Simulation summary

| Formula | Method | Result |
|---|---|---|
| Si migration along the Si⁰–Si¹⁺–O pathway at the Si(111)/SiO2 interface under -1.0% strain (model A, entry 19, Si–Si distance 2.30 Å, Si–O–Si angle 135°) | PET-MAD (a learned potential) | formation energy relative to the atom in crystalline Si 2.90 eV; migration barrier 0.843 eV |
| Tl atom jumping along the 146° Si³⁺–O–Si³⁺ linkage at site 21 of a roughened Si(001)–SiO2 interface | PET-MAD (a learned potential) | formation energy relative to the atom in crystalline Si -1.94 eV; migration barrier 5.02 eV |
| Si hopping along O-Ge(for Si⁴⁺)-NH(for O) at a Si(110)/SiO2 interface, model D (around 28: Si-O-Si 158° and 135°) at +3.8% strain | HSE06 hybrid DFT | formation energy relative to the atom in crystalline Si 2.64 eV; energy change in the hop -0.856 eV |
| single lead atom moving along the Si⁰–Si⁺¹–O pathway (entry 45, with a 2.39 Å Si–Si bond and a 141° Si–O–Si angle) at the model C interface between (110) silicon and SiO2 under +3.2% applied strain | r2SCAN (CP2K, on a learned potential's structure, mesh: 2) | formation energy relative to the atom in crystalline Si 2.88 eV; energy change in the hop -2.11 eV |
| Ge hopping along Si¹⁺-Ge(for Si²⁺)-O at a Si(110)/SiO2 interface, model D (entry 71: Si-Si 2.49 Å, Si-O-Si 163°) at +2.0% strain | PET-MAD (a learned potential) | formation energy relative to the atom in crystalline Si 2.79 eV; energy change in the hop -0.476 eV |
| O–Si⁴⁺–O migration pathway of platinum around site 15 at the interface between Si(001) and SiO2 (model A, Si–O–Si angles of 140° and 139°) | PET-MAD (a learned potential) | formation energy relative to the atom in crystalline Si 3.51 eV; migration barrier 2.02 eV |
| one Si atom moving from O to O past Ge (in place of Si⁴⁺) at the interface between (110) silicon and SiO2 (model A, Si-O-Si angles of 129° and 153° around site 8) under a strain of -0.1% | HSE06 (VASP, on a learned potential's structure) | formation energy relative to the atom in crystalline Si 2.31 eV; energy change in the hop 0.08 eV |
| aluminum migrating around site 14 along the O-Si⁴⁺-O linkage in -1.4%-strained thick rough Si(001)/SiO2 interface model C (Si-O-Si angles of 132° and 160°) | HSE06 hybrid DFT | formation energy relative to the atom in crystalline Si 1.96 eV; energy change in the hop 0.676 eV; migration barrier 2.29 eV |
| C hopping along Si⁰-Ge(for Si³⁺)-NH(for O) at a Si(110)/SiO2 interface, model D (entry 28: Si-Si 2.34 Å, Si-O-Si 139°) | HSE06 hybrid DFT | formation energy relative to the atom in crystalline Si 1.36 eV; energy change in the hop 1.81 eV |
| P hopping along Si³⁺-O-Si⁴⁺ at a Si(110)/SiO2 interface, model C (across 1: Si-O-Si 123°) | HSE06 (VASP, on a learned potential's structure) | formation energy relative to the atom in crystalline Si 3.23 eV; energy change in the hop -0.742 eV |
| Ga jump along the O-Si⁴⁺-O unit at site 29, with Si-O-Si angles of 143° and 157°, in model A of the Si(110)/SiO2 interface strained by -1.2% | PET-MAD (a learned potential) | formation energy relative to the atom in crystalline Si 3.61 eV; energy change in the hop -2.97 eV |
| Ge diffusion hop via O-Zn-O, with Zn on the Si⁴⁺ site, in SiO2/Si(001) interface model A (around site 8, ∠Si-O-Si = 134° and 125°) | PET-MAD (a learned potential) | formation energy relative to the atom in crystalline Si -1.92 eV; migration barrier 0 eV |
| As migration along Si²⁺-O-Si⁴⁺ at the Si(001)/SiO2 interface under -1.2% strain (model B, across site 21, Si-O-Si angle 150°) | HSE06 hybrid DFT | formation energy relative to the atom in crystalline Si 3.82 eV; energy change in the hop 0.338 eV; migration barrier 0.465 eV |
| Si hopping along S(for O)-Sn(for Si⁴⁺)-O at a rough Si(001)/SiO2 interface (around 13: Si-O-Si 132° and 121°) at +6.0% strain | PET-MAD (a learned potential) | formation energy relative to the atom in crystalline Si 1.93 eV; energy change in the hop -0.655 eV |
| O–Si⁴⁺–O migration pathway of carbon around site 8 at the interface between Si(110) and SiO2 (model A, Si–O–Si angles of 129° and 153°) | PET-MAD (a learned potential) | formation energy relative to the atom in crystalline Si 4.44 eV; energy change in the hop -0.172 eV |
| jump of potassium along O–Si(IV)–O around site 15 in model D of amorphous SiO2 (∠Si–O–Si = 115° and 139°) | PET-MAD (a learned potential) | formation energy relative to the atom in crystalline Si -7.89 eV; energy change in the hop 0.460 eV |
| diffusion of sulfur via Si⁰–Si²⁺–O in Si(001)/SiO2 interface model B (entry 45, d(Si–Si) = 2.33 Å, ∠Si–O–Si = 149°) | HSE06 hybrid DFT | formation energy relative to the atom in crystalline Si -0.752 eV; energy change in the hop 2.46 eV; migration barrier 2.70 eV |
| antimony migrating along the Si(0)-Si(III)-O linkage at the +0.4% strained interface between (001) silicon and SiO2 (model B, entry 5, 2.34 Å Si-Si bond, 137° Si-O-Si angle) | HSE06 hybrid DFT | formation energy relative to the atom in crystalline Si 1.30 eV; energy change in the hop 0.943 eV; migration barrier 1.66 eV |
| O–Si⁴⁺–O migration pathway of zinc around site 15 at the interface between Si(001) and SiO2 (model A, Si–O–Si angles of 140° and 139°) | HSE06 hybrid DFT | formation energy relative to the atom in crystalline Si 0.719 eV; migration barrier 1.49 eV |
| Na diffusion step along Si⁰–Si²⁺–O for entry 15 of Si(001)–SiO2 interface model A (Si–Si separation of 2.34 Å, Si–O–Si angle of 138 degrees) | PET-MAD (a learned potential) | formation energy relative to the atom in crystalline Si 1.36 eV; migration barrier 0.0640 eV |
| N hopping along Si²⁺-S(for O)-Si³⁺ at a rough Si(001)/SiO2 interface (across 31: Si-O-Si 172°) | PET-MAD (a learned potential) | formation energy relative to the atom in crystalline Si 0.909 eV; migration barrier 0.255 eV |
| Sn hopping along Ge(for Si⁴⁺)-O-Sn(for Si⁴⁺) in amorphous SiO2, model A (across 18: Si-O-Si 132°) | HSE06 (VASP, on relaxed structures, arrangements: 3) | formation energy relative to the atom in crystalline Si 0.82 eV; energy change in the hop -1.03 eV |
| As hopping along Si⁰-Sn(for Si²⁺)-O at a Si(001)/SiO2 interface, model A (entry 32: Si-Si 2.36 Å, Si-O-Si 142°) | HSE06 hybrid DFT | formation energy relative to the atom in crystalline Si 0.63 eV; energy change in the hop 1.31 eV; migration barrier 2.59 eV |
| Pb hopping along Ge(for Si⁰)-Si¹⁺-CH2(for O) at a Si(110)/SiO2 interface, model C (entry 45: Si-Si 2.39 Å, Si-O-Si 141°) at +3.2% strain | PET-MAD (a learned potential) | formation energy relative to the atom in crystalline Si 2.50 eV; energy change in the hop -1.21 eV |